Computed values

When CsAuAgCl3 (Ama2) (+1.2% biaxial strain in the (001) plane) is calculated with DFT-PBE (remark: doubtful), the hole effective mass (harmonic mean over directions) is 3.489 m₀.
When NaLuS2 (No. 166) (+2.4% shear strain between [1-100] and [11-20]) is calculated with DFT-PBE, the hole effective mass (harmonic mean over directions) is 0.557 m₀, the strain energy Es is 1.653 meV atom⁻¹ and the tangential stress is 1.001 GPa.
When LiGaSe2 (No. 46) is calculated with DFT-PBEsol (remark: doubtful: the gap is so narrow that the bands may be inverted), the hole effective mass (harmonic mean over directions) is 0.444 m₀.
We ran vdW-DF-cx on Ba2ZrTiO6 (No. 25) (+0.5% biaxial strain in the (010) plane) (remark: doubtful) and found that its hole effective mass (harmonic mean over directions) is 1.276 m₀.
We ran DFT-PBEsol on HgB2ZrO6 (No. 148) and found that its hole effective mass (harmonic mean over directions) is 1.080 m₀.
When Sc4InN5 (C2/m) (-1% biaxial strain in the (001) plane) is calculated with DFT-PBEsol, the hole effective mass (harmonic mean over directions) is 0.540 m₀, the strain energy Es is 3.339 meV atom⁻¹ and the ⟨σ∥⟩ (tension positive) is -4.598 GPa.
We ran rev-vdW-DF2 on GeF2 (No. 62) (remark: doubtful) and found that its hole effective mass (harmonic mean over directions) is 7.227 m₀.
When a 2D sheet of Sn3Se4S2 (-2% uniaxial strain in its plane, at right angles to a shortest lattice vector) is calculated with DFT (r2SCAN), the hole effective mass (harmonic mean over directions) is 0.398 m₀, the strain energy Es is 3.721 meV atom⁻¹ and the uniaxial stress as force per unit width (positive for tension) is -1.457 N/m.
When a sheet of PbO (-2.4% uniaxial strain in its plane, at right angles to a shortest lattice vector) is calculated with DFT (r2SCAN), the hole effective mass (harmonic mean over directions) is 1.567 m₀, the strain energy Es is 1.497 meV atom⁻¹ and the uniaxial stress as force per unit width (positive for tension) is -0.463 N/m.
When half-Heusler TiPtGe (F-43m) (+1.6% biaxial strain in the (001) plane) is calculated with DFT-PBE, the hole effective mass (harmonic mean over directions) is 0.637 m₀, the strain energy Es is 5.050 meV atom⁻¹ and the ⟨σ∥⟩ (tension positive) is 2.801 GPa.
When SnSiO4 (Cmmm) (-1% biaxial strain in the (001) plane) is calculated with DFT-PBEsol, the hole effective mass (harmonic mean over directions) is 1.317 m₀, the strain energy Es is 3.109 meV atom⁻¹ and the ⟨σ∥⟩ (tension positive) is -4.471 GPa.
When B4N3P (R-3m) is calculated with PBE+D3(BJ) (remark: doubtful), the hole effective mass (harmonic mean over directions) is 1.043 m₀.
When YAlO3 (No. 160) (on the lattice of ScAlO3) is calculated with DFT (r2SCAN), the hole effective mass (harmonic mean over directions) is 0.829 m₀.
We ran PBEsol+U on CaPbHfTiO6 (P-421m) and found that its hole effective mass (harmonic mean over directions) is 1.291 m₀ and its energy difference ΔE with respect to the I-4 ordered configuration is 2.036 meV atom⁻¹.
When β-NaFeO2-type MgSiN2 (+1% biaxial strain in the (010) plane) is calculated with DFT-PBE, the hole effective mass (harmonic mean over directions) is 1.458 m₀, the strain energy Es is 1.850 meV atom⁻¹ and the ⟨σ∥⟩ (tension positive) is 2.857 GPa.
When KBiHf2O6 (Amm2) is calculated with DFT (r2SCAN), the hole effective mass (harmonic mean over directions) is 1.753 m₀.
When SrAl2HfO6 (No. 121) is calculated with DFT (r2SCAN), the hole effective mass (harmonic mean over directions) is 1.006 m₀.
When Cu4InGa3O8 (No. 164) (+2% biaxial strain in the (10-10) plane, other dimensions held) is calculated with DFT-PBEsol (remark: doubtful), the hole effective mass (harmonic mean over directions) is 1.831 m₀.
When beta-Li2TiO3 (C2/c) (-1% biaxial strain in the (100) plane) is calculated with DFT-PBE (remark: doubtful), the hole effective mass (harmonic mean over directions) is 1.557 m₀.
We ran DFT-PBE on Au2PbGeSe4 (No. 82) (remark: doubtful: the gap is so narrow that the bands may be inverted) and found that its hole effective mass (harmonic mean over directions) is 0.557 m₀.
When Hf3ZrO8 (No. 38) is calculated with DFT-PBEsol (remark: doubtful), the hole effective mass (harmonic mean over directions) is 1.270 m₀.
When a 2D sheet of In2TeSe is calculated with DFT (r2SCAN), the hole effective mass (harmonic mean over directions) is 0.248 m₀ and the average in-plane Young's modulus of the sheet is 48.86 N/m.
When TiO2 (anatase) (+2.4% biaxial strain in the (001) plane, other dimensions held) is calculated with GFN1-xTB (tight binding) (remark: doubtful), the hole effective mass (harmonic mean over directions) is 1.234 m₀. In the lab, unstrained TiO2 (anatase, I41/amd) shows a hole mass of 0.8 m_e (298 K).
We ran DFT-PBE on Mg5S2Se3 (No. 119) (remark: doubtful) and found that its hole effective mass (harmonic mean over directions) is 0.612 m₀.
We ran DFT-PBEsol on Si2GeO6 (C222) (+0.8% biaxial strain in the (001) plane) (remark: doubtful) and found that its hole effective mass (harmonic mean over directions) is 2.748 m₀.
When Ge3Si3N8 (No. 9) is calculated with DFT-PBE, the hole effective mass (harmonic mean over directions) is 1.452 m₀.
When GaAl2As2Sb (P3m1) is calculated with DFT (r2SCAN), the hole effective mass (harmonic mean over directions) is 0.190 m₀, the polycrystalline shear modulus in the Voigt-Reuss-Hill approximation is 39.83 GPa, the VRH Young's modulus is 99.34 GPa, the elastic modulus C11 is 123.6 GPa and the elastic modulus C12 is 37.39 GPa.
We ran DFT (LDA) on Sr2TiSnO6 (P4mm) (remark: doubtful) and found that its hole effective mass (harmonic mean over directions) is 1.078 m₀.
When GeSi7 (P-4m2) (-2% biaxial strain in the (001) plane) is calculated with DFT-PBE, the hole effective mass (harmonic mean over directions) is 0.199 m₀, the strain energy Es is 8.809 meV atom⁻¹ and the ⟨σ∥⟩ (tension positive) is -3.451 GPa.
When HgCd5Te6 (No. 8) is calculated with SCAN, the hole effective mass (harmonic mean over directions) is 0.122 m₀.
We ran DFT (LDA) on S (No. 154) (at 4.5 GPa) and found that its hole effective mass (harmonic mean over directions) is 0.295 m₀.
We ran rev-vdW-DF2 on WMo3Se3Te5 (No. 156) (+3.38% shear strain between [1-100] and [0001]) and found that its hole effective mass (harmonic mean over directions) is 2.623 m₀, its strain energy Es is 1.571 meV atom⁻¹ and its tangential stress is 0.577 GPa.